Calculated properties

## tetragonal ordered CaBr0.5Cl1.5 in P42nm
DD-r2SCANH with spin-orbit coupling results
difference between the lowest direct and fundamental band gaps (E_dir − Eg) in DD-r2SCANH: 0.03 eV

## Sn2SF2 in Imm2
DD-r2SCANH with spin-orbit coupling results
difference between the lowest direct and fundamental band gaps (E_dir − Eg) in DD-r2SCANH: 0.18 eV

## hexagonal BKO4Si in P63
DD-r2SCANH results
difference between the lowest direct and fundamental band gaps (E_dir − Eg) in DD-r2SCANH: 0.09 eV

## monoclinic CdK2N12 in C2/m
DD-r2SCANH with spin-orbit coupling results
difference between the lowest direct and fundamental band gaps (E_dir − Eg) in DD-r2SCANH: 0.04 eV

## BiSeBr in Pnma
DD-r2SCANH with spin-orbit coupling results
difference between the lowest direct and fundamental band gaps (E_dir − Eg) in DD-r2SCANH: 0.08 eV

## orthorhombic strontium calcium lead oxide (SrCaPb2O6) in Pmn21
DD-r2SCANH with spin-orbit coupling results
difference between the lowest direct and fundamental band gaps (E_dir − Eg) in DD-r2SCANH: 0.00 eV

## cubic cesium gold oxide (CsAuO2) in Im-3m
DD-r2SCANH with spin-orbit coupling results
difference between the lowest direct and fundamental band gaps (E_dir − Eg) in DD-r2SCANH: 0.00 eV

## KCu3Se2 in C2/m
DD-r2SCANH with spin-orbit coupling results
difference between the lowest direct and fundamental band gaps (E_dir − Eg) in DD-r2SCANH: 0.01 eV

## rhombohedral LiOCN (lithium cyanate) in R3m
DD-r2SCANH results
difference between the lowest direct and fundamental band gaps (E_dir − Eg) in DD-r2SCANH: 0.18 eV

## monoclinic ordered SiSe0.5S1.5 in C2
DD-r2SCANH with spin-orbit coupling results
difference between the lowest direct and fundamental band gaps (E_dir − Eg) in DD-r2SCANH: 0.12 eV

## monoclinic F2H2Na2O10S3 in C2
DD-r2SCANH results
difference between the lowest direct and fundamental band gaps (E_dir − Eg) in DD-r2SCANH: 0.00 eV

## rhombohedral Sc(OH)3 (scandium trihydroxide) in R-3
DD-r2SCANH results
difference between the lowest direct and fundamental band gaps (E_dir − Eg) in DD-r2SCANH: 0.09 eV